Calculated properties

We ran MACE-MPA-0 (machine-learned potential) on HfZr<sub>3</sub>Au<sub>4</sub>Al<sub>4</sub> (Imm2, No. 44) and found that its enthalpy of formation is -0.6 eV atom⁻¹.
When ScPt<sub>2</sub>Ga (I-4m2, No. 119) is calculated with HSE06, the enthalpy of formation is -1.1 eV atom⁻¹.
We ran HSE06 on 2H-VTe<sub>2</sub> (remark: doubtful: it includes the strain energy of another functional's geometry) and found that its enthalpy of formation is -0.5 eV atom⁻¹.
We ran RPA@PBEsol on TaRh<sub>2</sub>Al (Fm-3m, No. 225) (remark: doubtful: it includes the strain energy of another functional's geometry) and found that its enthalpy of formation is -0.7 eV atom⁻¹.
We ran PBEsol on Ta<sub>3</sub>Rh (Pm-3n, No. 223) and found that its enthalpy of formation is -0.3 eV atom⁻¹.
We ran PET-MAD-S 1.6 (machine-learned potential) on Nb<sub>2</sub>InB<sub>2</sub> (Cmmm, No. 65) and found that its enthalpy of formation is -0.5 eV atom⁻¹.
We ran r²SCAN on PbGe3Si6 (Imm2) and found that its enthalpy of formation is 0.1 eV atom⁻¹.
We ran PET-MAD-S 1.6 (machine-learned potential) on CaCdGe (P4/nmm, No. 129) and found that its enthalpy of formation is -0.5 eV atom⁻¹.